First-principles data

compound & symmetry & system & method & remark & result \\
\hline
MoCo2Al & Fm-3m, no. 225 & uniaxial strain ∥ [001]: +3%, transverse dimensions constant & LDA & - & N(E) within ~0.2 eV of EF 1.166 states/eV per atom; mean magnitude of the group velocity on the Fermi surface 2.025 10⁵ m/s; spin polarization near the Fermi level -32.80 %; highest spin magnetic moment among all atomic sites 0.772 Bohr magnetons; E(ε) − E(0) 6.831 meV per atom; σ_uniaxial (tensile > 0) 6.160 GPa \\
Nb2CSi & R-3m & - & r²SCAN & - & N(E) within ~0.2 eV of EF 0.596 states/eV per atom; mean magnitude of the group velocity on the Fermi surface 4.656 10⁵ m/s \\
Cr3Se4 & - & sheet, uniaxial strain of +2% parallel to the shortest primitive vector, no Poisson relaxation & LDA & - & N(E) within ~0.2 eV of EF 0.467 states/eV per atom; spin polarization near the Fermi level 90.62 %; highest spin magnetic moment among all atomic sites 3.834 Bohr magnetons; E(ε) − E(0) 2.264 meV per atom; σ2D (uniaxial, tensile positive) 2.184 N/m \\
Sr2SnRuO6 & I4/m, no. 87 & - & GGA-PBEsol & - & N(E) within ~0.2 eV of EF 0.497 states/eV per atom; spin polarization near the Fermi level -99.53 %; highest spin magnetic moment among all atomic sites 1.373 Bohr magnetons \\
KBiRu2O6 & P4/mmm, no. 123 & - & r2SCAN+rVV10 & - & N(E) within ~0.2 eV of EF 0.441 states/eV per atom \\
PtCdSb3 & I4mm, no. 107 & - & rVV10 & - & N(E) within ~0.2 eV of EF 0.507 states/eV per atom \\
RhCo & R-3m & +2.4% biaxial strain in the (11-20) plane & PW91 & - & N(E) within ~0.2 eV of EF 1.552 states/eV per atom; mean magnitude of the group velocity on the Fermi surface 3.381 10⁵ m/s; spin polarization near the Fermi level -32.10 %; highest spin magnetic moment among all atomic sites 1.870 Bohr magnetons; E(ε) − E(0) 17.90 meV per atom; half-trace of the in-plane stress tensor (compression negative) 9.058 GPa \\
rock-salt InN & - & - & PW91 & doubtful & N(E) within ~0.2 eV of EF 0.018 states/eV per atom \\
MgCuO2 & P-6m2, no. 187 & biaxial ε∥ = +2%, (0001) plane & GGA-PBEsol & - & N(E) within ~0.2 eV of EF 0.446 states/eV per atom; mean magnitude of the group velocity on the Fermi surface 2.758 10⁵ m/s \\
Pt2CoNiSi4 & Pm, no. 6 & lattice fixed to that of Pt2PdNiSi4 & r²SCAN & - & N(E) within ~0.2 eV of EF 0.284 states/eV per atom \\
Pt2PdNiSi4 & Pm, no. 6 & +1.5% equibiaxial strain in (001), other strain components zero & r²SCAN & - & N(E) within ~0.2 eV of EF 0.244 states/eV per atom \\
Fe2Pt3Co3 & P4mm, no. 99 & - & GGA-PBEsol & - & N(E) within ~0.2 eV of EF 0.799 states/eV per atom; spin polarization near the Fermi level -41.03 %; highest spin magnetic moment among all atomic sites 2.875 Bohr magnetons \\
B2NSb & P-4m2, no. 115 & - & r²SCAN & - & N(E) within ~0.2 eV of EF 0.346 states/eV per atom; mean magnitude of the group velocity on the Fermi surface 6.438 10⁵ m/s \\
bcc Ti & - & - & optB88-vdW & - & N(E) within ~0.2 eV of EF 2.218 states/eV per atom; mean magnitude of the group velocity on the Fermi surface 3.058 10⁵ m/s \\
ordered CoNiGe0.5Si1.5 & Pm, no. 6 & - & GGA-PBEsol & - & N(E) within ~0.2 eV of EF 0.376 states/eV per atom \\
Sb & Pm-3m & - & WC & - & N(E) within ~0.2 eV of EF 0.503 states/eV per atom; mean magnitude of the group velocity on the Fermi surface 15.79 10⁵ m/s \\
Hf2NbO6 & P-3m1, no. 164 & - & r²SCAN & - & N(E) within ~0.2 eV of EF 0.683 states/eV per atom \\
ordered Sr0.5Ca0.5Cd2Bi2 & P2/m, no. 10 & - & PW91 & doubtful & N(E) within ~0.2 eV of EF 0.046 states/eV per atom \\
hcp Rh & - & under 6 GPa pressure & GGA-PBEsol & - & N(E) within ~0.2 eV of EF 1.561 states/eV per atom; mean magnitude of the group velocity on the Fermi surface 4.018 10⁵ m/s \\
Si4GeCSn2 & Cm, no. 8 & +1.5% equibiaxial strain in (001), other strain components zero & r²SCAN & - & N(E) within ~0.2 eV of EF 0.082 states/eV per atom; E(ε) − E(0) 5.690 meV per atom; half-trace of the in-plane stress tensor (compression negative) 2.896 GPa \\
RbSr3AsSe2 & P4/mmm, no. 123 & biaxial ε∥ = -1%, (001) plane & r²SCAN & - & N(E) within ~0.2 eV of EF 0.184 states/eV per atom; E(ε) − E(0) 1.901 meV per atom; half-trace of the in-plane stress tensor (compression negative) -0.773 GPa \\
Fe3Co3Mg2C2 & P4mm, no. 99 & lattice fixed to that of Fe3Co3Zn2C2 & r²SCAN & - & N(E) within ~0.2 eV of EF 0.724 states/eV per atom; spin polarization near the Fermi level 16.55 %; highest spin magnetic moment among all atomic sites 1.904 Bohr magnetons \\
TaSbSe5 & Pm, no. 6 & under 12 GPa pressure & r²SCAN & - & N(E) within ~0.2 eV of EF 0.370 states/eV per atom \\
Nb & - & under 3 GPa pressure & WC & - & N(E) within ~0.2 eV of EF 1.455 states/eV per atom; mean magnitude of the group velocity on the Fermi surface 5.845 10⁵ m/s \\